a (010)-oriented Y3C surface in Immm, no. 71 (thickness t = 9.9 Å) was studied in r2SCAN+SOC, where its D(E) averaged from about 0.2 eV below to about 0.2 eV above EF equals 0.861 states/eV per atom.
Within r2SCAN+rVV10, Co8NbTa3 in P-4m2, no. 115 is found to have a D(E) averaged from about 0.4 eV below to about 0.4 eV above EF of 0.999 states/eV per atom, a spin polarisation of the electronic states near the Fermi level of 3.54 % and a maximum spin magnetic moment on a single atom of 1.516 μ_B.
Within r2SCAN+D3(BJ), S_O in GaSc3O in Pm-3m, no. 221 (site fraction 1/7) (remark: doubtful: it includes the strain energy of another functional's geometry) is found to have a substitutional energy of 4.09 eV.
Within DFT (r2SCAN), Y_Al^0 (8-fold site) in Al4PdY5 in P4/mmm, no. 123 (40-atom supercell) is found to have a D(E) averaged from about 0.4 eV below to about 0.4 eV above EF of 0.593 states/eV per atom.
Within DFT-PBEsol, a neutral Zn vacancy in Pd8Zn2P in P4/mmm (44-atom cell, from the pure elements) is found to have a formation energy of 2.89 eV.
Se_O in HgRb2O2 in I4/mmm, no. 139 (site fraction 1/18) was studied in vdW-DF3-opt2, where its theoretical largest spacing between adjacent energy levels near the Fermi level equals 2.074 eV and its theoretical energy of the lowest unoccupied state relative to the highest occupied state equals 2.074 eV.
A neutral Li interstitial in Rb2MgMnF6 in Fm-3m (40-atom cell) was studied in PBEsol+U (remark: doubtful: the moment doesn't fit the electron count, so bands are partly filled on this k-mesh), where its total magnetic moment per cell equals 20.48 μ_B and its maximum spin magnetic moment on a single atom equals 4.736 μ_B.
Within rMS-RPBEl, V_Al^0 in AlFe2Mn in F-43m, no. 216 (32-atom host supercell, chemical potentials taken from the elemental phases) (remark: doubtful: it includes the strain energy of another functional's geometry) is found to have a formation energy of -0.56 eV.
a (100)-oriented AlVO3 surface in P2_1/m, no. 11 (thickness t = 19.6 Å) was studied in r2SCAN+D3(BJ) (remark: not the ground state), where its EA equals 4.14 eV.
Within hybrid DFT (HSE06), V_Sb^0 in Al2GaInSb4 in P-42m, no. 111 (32-atom supercell) is found to have a D(E) averaged from about 0.4 eV below to about 0.4 eV above EF of 0.335 states/eV per atom.
Au_Ag (site 2 of 2) in Ag5LaF8 in I-4m2, no. 119 (site fraction 1/10) was studied in DSH, where its theoretical largest spacing between adjacent energy levels near the Fermi level equals 4.437 eV and its theoretical energy of the lowest unoccupied state relative to the highest occupied state equals 4.437 eV.
Within DFT-PBEsol, a (100)-oriented SnNi2LaP surface in P4/nmm, no. 129 (thickness t = 6.4 Å) is found to have a γ_surf of 1.24 J m⁻².
Within DFT (r2SCAN), a (100)-oriented Mg2SSe surface in Pmmn, no. 59 (thickness t = 3.8 Å) is found to have an average distance from each atom to its closest neighbor of 2.399 Å, a slab thickness d between the centres of the outermost atoms of 2.432 Å and a minimum interatomic distance of 2.361 Å.
V_Y^0 in Sn3Y2La3 in P6_3/mcm, no. 193 (32-atom supercell) was studied in DFT (r2SCAN), where its mean outward NN displacement Δr around the defect equals 0.102 Å and its largest atomic shift in the host crystal equals 0.187 Å.
Within DFT (LDA), Ag_Pt in Cu5Ni2Pt in Pbam, no. 55 (site fraction 1/4) (remark: doubtful: it includes the strain energy of another functional's geometry) is found to have a substitutional energy of 0.80 eV.
Within r2SCAN+rVV10, Al4PtCo2Ru in Cmmm, no. 65 is found to have a D(E) averaged from about 0.4 eV below to about 0.4 eV above EF of 0.327 states/eV per atom.
ZrY2Mg6 in P6/mmm, no. 191 was studied in HSE12s, where its theoretical band-gap energy equals 0.00 eV.
Within r2SCAN+SOC, As_O (4-fold site) in bridgmanite (magnesium metasilicate) in Pnma, no. 62 (site fraction 1/24) is found to have a total magnetic moment per cell of 0.999 μ_B, a maximum spin magnetic moment on a single atom of 0.388 μ_B and a magnitude of the largest atomic orbital magnetic moment of 0.016 μ_B.
A neutral Se-on-Ag antisite (next to 3 Ag, 3 Se and 1 Te) in SrAg2SeTe in P3m1 (30-atom cell) was studied in DFT-PBEsol (remark: doubtful), where its total magnetic moment per cell equals 0.003 μ_B and its maximum spin magnetic moment on a single atom equals 0.000 μ_B.
Within r2SCAN+D3(BJ), Se_O (site 1 of 2) in molybdenum dioxide (MoO2) in R3m, no. 160 (site fraction 1/24) is found to have an a-axis lattice constant of 2.824 Å, a lattice parameter c of 15.77 Å, an average bond length at the dopant site (3 nearest neighbors) of 2.460 Å and an atomic volume change ΔΩ/Ω0 of 7.703 %.
Within hybrid DFT (HSE06), Pb_In (10-fold site) in In11Sr3 in C2/m, no. 12 (site fraction 1/22) is found to have a substitutional energy of 0.14 eV.
Within rVV10, a sheet of UB2O6 in C2/c (1 layer) is found to have a cleaving energy of 0.41 J m⁻².
Within DFT-PBEsol, Mn_Fe in Pt6FeCr in P4/mmm, no. 123 (site fraction 1/4) is found to have a D(E) averaged from about 0.4 eV below to about 0.4 eV above EF of 1.141 states/eV per atom, a spin polarisation of the electronic states near the Fermi level of 17.96 %, a total magnetic moment per cell of 28.07 μ_B and a maximum spin magnetic moment on a single atom of 3.747 μ_B.
Within PET-MAD-S 1.6 (machine-learned potential), Ba10As3P3 in Amm2, no. 38 is found to have a formation energy per atom of -1.22 eV atom⁻¹.